DFT results

Calculations on CoNi2Cu (C2/m) (+2% biaxial strain in the (001) plane, other dimensions held) with DFT (LDA) yield an average DOS within approximately ±0.2 eV of the Fermi level of 1.153 states/eV per atom, an average Fermi velocity of 2.460 10⁵ m/s, a spin polarization around the Fermi energy of -68.65 % and a largest on-site spin moment of 1.600 μ_B.